DFT results

| Formula | Space group | Theory | ΔE_mix vs. C222 HfZr₃S₈ and C222 HfZr₃Se₈ [meV per atom] |
|---|---|---|---|
| ordered Hf₀.₂₅Zr₀.₇₅Se₁.₇₅S₀.₂₅ | C2 | DFT-LDA | -1.345 |